DFT results

[r²SCAN ΔSCF on HSE06 geometries] HfO2 on SiO2/Si(001), Hf atom (bonded to 5 O at 1.96 to 2.82 Å and 1 Si at 3.02 Å; 1.9 Å from the defect's centre; 0.6 Å into the amorphous SiO2 from the SiO2/HfO2 interface nearest the channel's upper face) at an O vacancy (charge 0; 0.1 Å into the amorphous SiO2 from the SiO2/HfO2 interface nearest the channel's upper face) in a stack (remark: atoms' shifts narrowly missed their lab check; one small model of the interface; a final state kept from drawing electrons into an empty level; the frozen core made Hf's shifts 21% too large in test molecules; includes this model's interface dipole): Hf 4f BE shift (reference: mean peak position inside the amorphous HfO2, defect absent) = 0.44 eV
[r²SCAN] amorphous In-Zn mixed oxide with a molar In-to-Zn ratio of 1:5, Zn atom (bonded to 4 O; 2.76 Å from the defect) at interstitial H (charge -1; as a hydroxyl; nearest metals Zn at 2.4 Å, Zn at 2.5 Å, Zn at 2.7 Å, Zn at 2.8 Å and In at 2.8 Å) (remark: not checked against measurements; a learned potential made the glass; it may ionize in a larger cell; metals trap two of the electrons, and in HSE06 such forms are almost never as stable as charge +1; includes a lasting rearrangement of the glass; without the cell's charged background, about 0.2 eV higher per unit of positive charge; with the core hole its sign may differ): initial-state Zn 1s binding energy relative to the average for zinc in the defect-free film = 0.38 eV, defect-induced initial-state shift in the Zn 1s binding energy of the same atom = 0.29 eV
[PBEsol (partly with r²SCAN force constants) + T-matrix] C (space group Fd-3m), Re_C, in the q = -1 charge state (remark: not checked against measurements; from a small supercell, whose images affect the defect strongly): lowest resonant phonon-scattering frequency, sharp or broad, from the scattering phase shifts = 4.7 THz
[PBEsol on r²SCAN+rVV10 geometries] a free-standing (111) film of 6 cation layers cut from polar orthorhombic (Pca21) ZrO2, polar axis c, with 1 × (OH⁻ added on the positive face and H⁺ added on the negative face), doped with 2 La for Zr and 1 O vacancy per 46 Å² cell, dopants in the outermost cation layer at the polarization's positive face (remark: not checked against measurements; sensitive to the arrangement of H): doping-induced change in the vacuum level difference (positive polar surface minus negative polar surface) = -1.17 eV
[r²SCAN] zinc-blende GaSb (space group F-43m), O on Sb's site, charge -1, O relaxed off the site: O off-centering distance d_off = 0.81 Å
[HISS] baddeleyite-type HfO2, H_i–O_i pair, total magnetic moment 1 μB for q = +2 and 0 μB for q = +1, metastable configuration at q = +2 (remark: the pair isn't bound at some charges; the carrier changes its orbital on the way; one charge is only metastable; the host also self-traps holes; such barriers missed their lab check, and real ones can be far lower): classical thermal barrier for hole capture from the 1D configuration-coordinate model, starting charge state +1 = 0.13 eV
[HSE06 on r²SCAN geometries] In-Ga-Zn oxide (amorphous, 3:2:1 metal atomic ratio), O atom (bonded to 2 In, 1 Ga and 1 Zn at 1.89 to 2.31 Å), quenched sample no. 7, free of defects (remark: such values missed their lab check; a learned potential made the glass): C_Q(¹⁷O) = 2.33 MHz
[HSE06 on r²SCAN geometries] amorphous In-Zn oxide (In:Zn = 5:1), In atom (neighbours O at 2.06, 2.10, 2.11, 2.15 and 2.22 Å; nearest metal In at 3.14 Å; 2.58 Å from the defect) at interstitial H (charge +1; as a hydroxyl; nearest metals In at 2.6 Å, In at 2.6 Å, In at 2.6 Å, In at 2.8 Å and In at 3.4 Å) (remark: such values missed their lab check, which had only other elements; a learned potential made the glass): quadrupole coupling constant C_Q of ¹¹⁵In = 300 MHz, EFG asymmetry parameter η = 0.27
[r²SCAN ΔSCF] HfZrO4 (space group Pc), La_Hf–Va_O pair, polar orthorhombic phase, Hf and Zr in alternate (001) planes, charge +1, on the O site with 2 Hf at 2.04 to 2.13 Å and 1 Zr at 2.17 Å, atom: Zr with 6 O at 2.02 to 2.17 Å, 2.4 Å from the defect (remark: such values missed their lab check, which had only other elements): Zr 3d core-level binding energy shift from the defect-free crystal = 0.13 eV, initial-state contribution to the Zr 3d core-level shift relative to the perfect crystal = 0.13 eV, screening contribution to the Zr 3d binding-energy shift with respect to the pristine crystal = 0.00 eV
[RPBE] diffusion of the pair of substitutional Cl and a vacancy on Ir sites along the Σ5 (310)[001] symmetric tilt grain boundary in CsCl-type IrAl (remark: not checked against measurements): energy change on moving the defect from bulk IrAl to the boundary (negative if energetically favourable) = -1.37 eV
[r²SCAN+rVV10] clean AlN(10-10) surface, C atom (bonded to H, 2 C and Ru; one of 7 alike) of intact adsorbed Ru(EtCp)2, θ = 0.59 nm⁻² (remark: partly dissociated, with a bond stretched by over 18%): bond length d(C-H) = 1.08 Å, shortest C–C bond = 1.42 Å, maximum bond distance r_max(C–C) = 1.43 Å, bond length d(C-Ru) = 2.15 Å, z coordinate relative to the highest non-hydrogen atom of the slab without adsorbate = 3.7 Å
[r²SCAN+rVV10//rev-vdW-DF2] MoBr adsorbed on Mo/Si-terminated tetragonal MoSi2(110) (remark: the same calculation in rev-vdW-DF2 missed its lab check): energy of formation from Mo(s), HBr(g) and H2(g) = -0.37 eV
[HISS] 2H-WSe2, Va_Se, total magnetic moment 0 μB for q = 0 and 1 μB for q = -1 (remark: this method missed its lab check): (0/-1) level relative to the valence band maximum = 1.07 eV, (0/-1) level's depth below the conduction band minimum = 0.47 eV
[r²SCAN+rVV10] NH2/NH-terminated β-Si3N4(0001) (6.0 NH2 nm⁻², 6.0 NH nm⁻²), band of the N-H stretch of weakly hydrogen-bonded NH bonded to Hf and Si (one mode per cell) at the reacting site after the step N-Hf(NH2)(NEtMe)2* + NH3 → N-Hf(NH2)2(NEtMe)* + HNEtMe (earlier: Hf(NEtMe)4 binds at N-H and loses NEtMe as HNEtMe, then NH3 replaces the grafted group's NEtMe with NH2, releasing HNEtMe), slab model with a cell area of 1.5 nm² (remark: not checked against measurements; the product may have lower forms): infrared intensity per cell for polarization perpendicular to the surface = 2.2 km/mol
[r²SCAN] Ga substituting for Si near the SiO2/Al0.25Ga0.75N interfaces on both polar faces, interface 2 between Al0.25Ga0.75N (N face, (000-1)) and amorphous SiO2, 1.2 Å into the SiO2, mixed site with 1 N and 3 O neighbours (remark: one site in one model; shallow levels aren't counted; includes a wider rearrangement of the stack): thermodynamically stable charge state for EF at the Al0.25Ga0.75N valence band maximum = 1 e, stable defect charge state at EF = EC of Al0.25Ga0.75N = -1 e
[r²SCAN-D4//ωB97X-D3(BJ)] prereaction complex for the ligand exchange AlH2(CH3)(g) + BH3(g) → AlH3(g) + BH2CH3(g), spin singlet (remark: not checked against measurements): enthalpy relative to the separated reactants at 298 K = -188.3 kJ mol⁻¹
[RPBE//r²SCAN+rVV10] Ge(110), with one F on each top Ge atom, etch step (*Ge)(*GeF)2GeF + F(g) → (*Ge)(*GeF)GeF2 + *GeF• (F• breaking the Ge-Ge chain bond), 1.36 nm² cell (remark: not checked against measurements): energy of the product relative to the separated reactants = -2.17 eV
[PBEsol on HSE06 geometries] alpha-Al2O3, F_O–Zr_Al pair, charge -1, spin 1/2, about C1 symmetry, nucleus: O with 4 Al at 1.86 to 1.99 Å, 3.27 Å from the atom with the most spin: isotropic part of the ¹⁷O hyperfine tensor = -23.4 MHz, anisotropic part b of the ¹⁷O hyperfine interaction (A∥ = a_iso + 2b) = -2.28 MHz, oxygen-17 quadrupole coupling constant (QCC) = 2.21 MHz, spin-up minus spin-down electron count in the atom's Voronoi cell = 0.025 electrons
[r²SCAN-D4/SMD//B3LYP-D4] aqueous-phase hydrolysis of the Ta-O linkage by water in the TaO(OH)2-OTaO(OH)2 cluster representing Ta2O5, pure-water hydrolysis, 3 explicit water molecules added (remark: this method missed its lab check; the change with temperature is unreliable; the metal has fewer neighbors than in many solids, so may react far more easily than its film; the metal may hold too few waters; ωB97M-V's barriers on metals are below measured ones; forms with a further bridge, which can be much lower, were left out): log10 of the pseudo-first-order Eyring rate constant per bond in s⁻¹ at 80 °C in pure water = 4.7, log10 of the pseudo-first-order Eyring rate constant per bond in s⁻¹ at 160 °C in pure water = 6.1
[HSE06 on r²SCAN geometries] non-crystalline InGaZnO4, O atom (bonded to 2 In and 1 Zn; 3.38 Å from the defect) at an O vacancy holding one H (charge -1; as H on metal; the missing O was bonded to 1 In, 1 Ga and 1 Zn; nearest metals Zn at 1.7 Å, In at 1.9 Å, Ga at 2.3 Å, Ga at 2.6 Å and Ga at 3.1 Å) (remark: such values missed their lab check; a learned potential made the glass; it may ionize in a larger cell; metals trap two of the electrons, and in HSE06 such forms are almost never as stable as charge +1): C_Q(¹⁷O) = 5.53 MHz
[HISS] monoclinic ZrO2, Zn_Zr, total magnetic moment 2 μB for q = +2 and 1 μB for q = +1 (remark: the same atoms are lower as another defect; one charge is never the lowest (negative U)): configuration-coordinate difference ΔQ between the q = +2 and q = +1 equilibrium geometries = 4.67 amu^½ Å, max. atomic displacement, +2/+1 = 0.50 Å
[DD-r²SCAN] rutile GeO2, Rh_Ge, most stable configuration of each charge state (remark: the supercell may bias an open shell's anisotropy; not checked against measurements): ∂E^f/∂ε_biax, (001) plane, tensile ε > 0, q = +1, EF = VBM = -36 meV/%, first derivative of the defect formation energy with respect to tensile strain, [100] uniaxial stress, q = +1, Fermi level pinned at the top of the valence band = -10 meV/%
[r²SCAN+rVV10] α-cristobalite SiO2(101) with 4.9 single silanols per nm², band of the symmetric N-C stretch of CH3 bonded to N (mixed with the N-N stretch of NH bonded to Hf and N; one mode per cell) at the reacting site after the step O-HfCl3* + Me2NNH2 → O-HfCl2(NHNMe2)* + HCl (earlier: HfCl4 binds at O-H and loses Cl as HCl), 1.6 nm² cell (remark: such values missed their lab check in r2SCAN+rVV10; the product may have lower forms): harmonic wavenumber = 828 cm-1, harmonic vibrational frequency upon H-to-D isotopic substitution = 761 cm-1
[DD-PBE0 on HSE06 geometries] 4H-SiC (space group P6_3mc), Ru_Si, 4H polytype, charge +1, spin 1/2, on the hexagonal site of Si, about C1 symmetry, nucleus: Si with 4 C at 1.87 to 1.90 Å, 3.11 Å from the atom with the most spin (remark: sensitive to the k-mesh): spin-up minus spin-down electron count in the atom's Voronoi cell = 0.011 electrons